First-principles data

ZrTiNi2Ge4 (P4mm) (at 15 GPa) was studied in rev-vdW-DF2, where its density of states within about 0.2 eV of the Fermi energy equals 0.648 states/eV per atom.

rhombohedral Lu2TeS (R3m, #160) was studied in TM (remark: doubtful: the average over energy may be far from the value at the Fermi level itself, and can even change the other way), where its density of states within about 0.2 eV of the Fermi energy equals 0.160 states/eV per atom.

Within r²SCAN, Ru2CoAl4 (R-3m) (+1% uniaxial strain along [11-20]) is found to have a density of states within about 0.2 eV of the Fermi energy of 0.492 states/eV per atom, an E_strain of 0.926 meV per atom and a uniaxial stress (+ tensile, − compressive) of 2.116 GPa.

Within HSE, tetragonal NiBaPF (P4/nmm, #129) (-0.8% biaxial strain in the (001) plane) is found to have a density of states within about 0.2 eV of the Fermi energy of 0.283 states/eV per atom.

Zr3In3Al2 (P-62m) was studied in HSE, where its density of states within about 0.2 eV of the Fermi energy equals 0.500 states/eV per atom, its G_VRH equals 62.86 GPa, its polycrystalline Young's modulus (Hill) equals 155.2 GPa, its elastic stiffness coefficient c11 equals 153.7 GPa, its elastic stiffness coefficient c12 equals 62.45 GPa and its elastic stiffness coefficient c13 equals 69.26 GPa.

cubic W5V3 (Im-3m, #229) (+1.5% biaxial strain in the (110) plane, other dimensions held) was studied in GGA-PBEsol, where its density of states within about 0.2 eV of the Fermi energy equals 0.572 states/eV per atom, its E_strain equals 12.57 meV per atom and its average in-plane stress (σxx + σyy)/2 (tensile > 0) equals 8.858 GPa.

orthorhombic GaNi2Lu2 (Immm, #71) was studied in LDA+U+SOC, where its density of states within about 0.2 eV of the Fermi energy equals 0.634 states/eV per atom.

tetragonal Ta3ZrGe2 (I4mm, #107) was studied in GGA-PBEsol, where its density of states within about 0.2 eV of the Fermi energy equals 0.365 states/eV per atom, its G_VRH equals 66.38 GPa, its polycrystalline Young's modulus (Hill) equals 177.3 GPa, its elastic stiffness coefficient c11 equals 223.2 GPa, its elastic stiffness coefficient c12 equals 185.1 GPa and its elastic stiffness coefficient c13 equals 111.5 GPa.

Within r²SCAN, BaSrCu3O5 (Amm2) (-3% biaxial strain in the (001) plane) is found to have a density of states within about 0.2 eV of the Fermi energy of 0.229 states/eV per atom, an E_strain of 10.01 meV per atom and an average in-plane stress (σxx + σyy)/2 (tensile > 0) of -0.248 GPa.

HfNbSnS6 (R3) was studied in vdW-DF3-opt1, where its density of states within about 0.2 eV of the Fermi energy equals 0.236 states/eV per atom.

Within r²SCAN, tetragonal Zn2RuLa3 (P4/mmm, #123) (-0.8% biaxial strain in the (001) plane) is found to have a density of states within about 0.2 eV of the Fermi energy of 0.966 states/eV per atom, an E_strain of 0.699 meV per atom and an average in-plane stress (σxx + σyy)/2 (tensile > 0) of -0.583 GPa.

Within LDA, rhombohedral AlGa4N2As3 (R3m, #160) (+1% biaxial strain in the (0001) plane) is found to have a density of states within about 0.2 eV of the Fermi energy of 0.111 states/eV per atom, an E_strain of 1.924 meV per atom and an average in-plane stress (σxx + σyy)/2 (tensile > 0) of 1.751 GPa.

Within r²SCAN, cubic YMg3 (Pm-3m, #221) is found to have a density of states within about 0.2 eV of the Fermi energy of 0.807 states/eV per atom, a mean Fermi velocity ⟨vF⟩ of 4.983 10⁵ m/s, a free-carrier plasma energy averaged over all directions of 5.013 eV and a ⟨ρλ⟩ (orientational average) of 11.51 10⁻¹⁶ Ω m².

CsCl-type CoSi (Pm-3m) (-0.75% biaxial strain in the (001) plane) was studied in HSE, where its density of states within about 0.2 eV of the Fermi energy equals 0.097 states/eV per atom, its spin polarization near EF equals 48.57 %, its largest local spin magnetic moment μ_spin equals 1.077 Bohr magnetons, its E_strain equals 0.861 meV per atom and its average in-plane stress (σxx + σyy)/2 (tensile > 0) equals -2.050 GPa.

tetragonal AgPtTi (I4mm, #107) was studied in GGA-PBEsol, where its density of states within about 0.2 eV of the Fermi energy equals 0.523 states/eV per atom, its mean Fermi velocity ⟨vF⟩ equals 3.430 10⁵ m/s, its G_VRH equals 54.18 GPa, its polycrystalline Young's modulus (Hill) equals 147.1 GPa, its elastic stiffness coefficient c11 equals 214.0 GPa and its elastic stiffness coefficient c12 equals 192.5 GPa.

Within r²SCAN, δ′-dititanium nitride (-3% biaxial strain in the (100) plane) is found to have a density of states within about 0.2 eV of the Fermi energy of 0.459 states/eV per atom, an E_strain of 28.44 meV per atom and an average in-plane stress (σxx + σyy)/2 (tensile > 0) of -12.36 GPa.

trigonal AlZnPd4Zr2 (P-3m1, #164) was studied in HSE, where its density of states within about 0.2 eV of the Fermi energy equals 0.544 states/eV per atom.

Within LDA, tetragonal RhTa (P4/mmm, #123) is found to have a density of states within about 0.2 eV of the Fermi energy of 0.739 states/eV per atom and a mean Fermi velocity ⟨vF⟩ of 6.325 10⁵ m/s.

Within HSE, orthorhombic WVNb (Imma, #74) is found to have a density of states within about 0.2 eV of the Fermi energy of 0.377 states/eV per atom, a G_VRH of 97.41 GPa, a polycrystalline Young's modulus (Hill) of 257.5 GPa, a ν_VRH of 0.322, a speed of sound (longitudinal, polycrystalline) of 5.730 km/s and a polycrystalline shear wave velocity of 2.938 km/s.

Within r2SCAN+SOC, SnGePAs (R3m) (on the lattice of ZnGePAs) is found to have a density of states within about 0.2 eV of the Fermi energy of 0.587 states/eV per atom and a mean Fermi velocity ⟨vF⟩ of 7.081 10⁵ m/s.

tetragonal Y2N (I4_1/amd, #141) was studied in vdW-DF-cx, where its density of states within about 0.2 eV of the Fermi energy equals 0.953 states/eV per atom.

Within r2SCAN+SOC, tetragonal Au3SbSe4 (I-42m, #121) is found to have a density of states within about 0.2 eV of the Fermi energy of 0.399 states/eV per atom.

Within HSE, trigonal In2Cu3Mg (P-3m1, #164) is found to have a density of states within about 0.2 eV of the Fermi energy of 0.215 states/eV per atom.

Within optB88-vdW, tetragonal PtMn2Mo (P4/mmm, #123) (on the lattice of CrMn2Pt) (remark: doubtful) is found to have a density of states within about 0.2 eV of the Fermi energy of 0.795 states/eV per atom, a mean Fermi velocity ⟨vF⟩ of 4.068 10⁵ m/s, a spin polarization near EF of -25.48 % and a largest local spin magnetic moment μ_spin of 1.095 Bohr magnetons.